Computed values

TiMoNi₂Al₄ (Pmm2, orthorhombic), neutral Mo vacancy (VMo), 32-atom cell, from the pure elements by LDA (remark: doubtful: it includes the strain energy of another functional's geometry) → formation energy E_f 1.60 eV
Mg3CdSn2O8 (C2/m), neutral O vacancy (next to 1 Cd, 1 Mg and 2 Sn), 28-atom cell, from the pure elements by LDA (remark: doubtful: it includes the strain energy of another functional's geometry) → formation energy E_f 4.74 eV
Ca₃Pd₂In₃Ge (P31m, trigonal), neutral In vacancy (VIn), 27-atom cell, from the pure elements by PBEsol → formation energy E_f 1.46 eV
Sc5Sn3 (P63/mcm), neutral Sc vacancy (15-fold site), 32-atom cell, Sn-rich by HSE06 (remark: doubtful: it includes the strain energy of another functional's geometry) → formation energy E_f 1.81 eV
ZrMoAl₆ (P4/mmm, tetragonal), neutral Mo vacancy (VMo), 32-atom cell, from the pure elements by r2SCAN → formation energy E_f 1.63 eV
Nb₁₀Si₆C (P3̄1m, trigonal), neutral interstitial Nb (Nbᵢ), 34-atom cell, from the pure elements by HSE06 (remark: doubtful: it includes the strain energy of another functional's geometry) → formation energy E_f 5.11 eV
Ni2AuSn4 (R-3m), neutral Ni interstitial, 28-atom cell, from the pure elements by r2SCAN → formation energy E_f 0.19 eV
InAl₃P₂Sb₂ (P3m1, trigonal), neutral In-on-P antisite defect (InP) (next to 3 Al and 1 In), 32-atom cell, from the pure elements by r2SCAN (remark: doubtful) → formation energy E_f 2.82 eV
SrMg4Zn (Pmma), neutral Mg-on-Sr antisite, 48-atom cell, from the pure elements by r²SCAN+rVV10+SOC (remark: doubtful: it includes the strain energy of another functional's geometry) → formation energy E_f 1.20 eV
Mg10Zn3Ga3 (P-62m), neutral Zn-on-Ga antisite, 32-atom cell, from the pure elements by PBEsol → formation energy E_f 0.31 eV
Ti₄Zn (I4/mmm, tetragonal), neutral Ti vacancy (VTi) (next to 8 Ti and 4 Zn), 25-atom cell, Ti-rich by MS-PBEl (remark: doubtful: it includes the strain energy of another functional's geometry) → formation energy E_f 2.12 eV
Mg₃MoO₆ (R3̄, rhombohedral), neutral H in an interstitial position (Hᵢ), 40-atom cell, from the pure elements by PBEsol → formation energy E_f 0.23 eV
Hf₂ZrAgN (P4/mmm, tetragonal), neutral Ag vacancy (VAg), 30-atom cell, from the pure elements by HSE06 (remark: doubtful: it includes the strain energy of another functional's geometry) → formation energy E_f 3.50 eV
Sr₂ZnNSb (P2₁/m, monoclinic), neutral Sr-on-Zn antisite defect (SrZn), 30-atom cell, from the pure elements by PBEsol → formation energy E_f 1.35 eV
VZn₂Ga (P4/mmm, tetragonal), neutral Ga vacancy (Vac_Ga), 32-atom cell, from the pure elements by r²SCAN+SOC → formation energy E_f 2.00 eV
Y₃SeS₂ (P3̄m1, trigonal), neutral Y vacancy (VY) (next to 6 S), 24-atom cell, from the pure elements by HSE06 (remark: doubtful: it includes the strain energy of another functional's geometry) → formation energy E_f 1.03 eV
La₂NiGa₁₀ (I4/mmm, tetragonal), neutral Ga vacancy (VGa) (site 3 of 4), 26-atom cell, from the pure elements by r2SCAN → formation energy E_f 0.85 eV
Sr₂LaNbN₄ (Pmn2₁, orthorhombic), neutral interstitial Sr (Srᵢ), 32-atom cell, from the pure elements by SevenNet-0 (machine-learned potential) → formation energy E_f 1.38 eV
Ge₈S₃Se₄Te (Pm, monoclinic), neutral Ge vacancy (VGe) (site 4 of 8), 32-atom cell, from the pure elements by PET-OMAD-S (machine-learned potential) (remark: doubtful: it includes the strain energy of another functional's geometry) → formation energy E_f 1.02 eV
Y8Sn5Bi (I-4), neutral Y-on-Sn antisite (site 2 of 2), 28-atom cell, from the pure elements by vdW-DF3-opt2 (remark: doubtful: it includes the strain energy of another functional's geometry) → formation energy E_f 3.71 eV
MgCdZnO₃ (P4̄m2, tetragonal), neutral O vacancy (VO) (next to 2 Cd and 2 Zn), 48-atom cell, from the pure elements by r2SCAN → formation energy E_f 3.14 eV
Rh₄PtAl₅ (P4/mmm, tetragonal), neutral Al vacancy (VAl) (site 3 of 3), 40-atom cell, from the pure elements by HSE06 (remark: doubtful: it includes the strain energy of another functional's geometry) → formation energy E_f 2.94 eV
NbIn (I4/mmm, tetragonal), neutral N in an interstitial position (Nᵢ), 24-atom cell, Nb-rich by PBEsol → formation energy E_f -0.81 eV
Mg₃Ga₂Si₃N₈ (P4̄, tetragonal), neutral Mg vacancy (VMg) (site 2 of 2), 32-atom cell, from the pure elements by r2SCAN → formation energy E_f 6.29 eV
Zr6ZnSb2 (P31m), neutral H interstitial, 27-atom cell, from the pure elements by HSE06 (remark: doubtful: it includes the strain energy of another functional's geometry) → formation energy E_f -0.80 eV
In3Ga3Se8 (R-3m), neutral Ga-on-Se antisite (next to 1 Ga and 3 In), 28-atom cell, from the pure elements by r2SCAN → formation energy E_f 1.57 eV
Ag₂Zn₅Al (I4/mmm, tetragonal), neutral Ag vacancy (VAg), 32-atom cell, from the pure elements by PET-OMAD-S (machine-learned potential) → formation energy E_f 0.62 eV
In₃GaAl₃P₇ (Cm, monoclinic), neutral P vacancy (VP) (site 3 of 7), 42-atom cell, from the pure elements by r2SCAN → formation energy E_f 4.21 eV
InAlAsSb (P3m1, trigonal), neutral Al-on-Sb antisite defect (AlSb), 36-atom cell, from the pure elements by SevenNet-0+D3(BJ) (machine-learned potential) → formation energy E_f 1.54 eV
Ag₉Al₂Sn (P4/mmm, tetragonal), neutral Sn-on-Al antisite defect (SnAl), 24-atom cell, from the pure elements by HSE06 (remark: doubtful: it includes the strain energy of another functional's geometry) → formation energy E_f 0.35 eV
SrPd2SiAs (I4mm), neutral Pd interstitial, 25-atom cell, from the pure elements by HSE06 (remark: doubtful: it includes the strain energy of another functional's geometry) → formation energy E_f 1.29 eV
Mg14SiSb (P-6m2), neutral O interstitial, 32-atom cell, from the pure elements by r2SCAN → formation energy E_f -4.83 eV